| Formula | Symmetry | Theory | Field gradient Vzz (Sb) [×10²¹ V/m²] | Field gradient's asymmetry (Sb) | Quadrupole coupling size (Sb) [MHz] | Highest NQR line (Sb) [MHz] | Field gradient Vzz (Te) [×10²¹ V/m²] | Field gradient's asymmetry (Te) |
|---|---|---|---|---|---|---|---|---|
| Ag1 In2 Sb1 Te2 | I-4m2 | r²SCAN+rVV10 | 1.03 | 0.00 | 13.5 | 4.05 | -28.4 | 0.69 |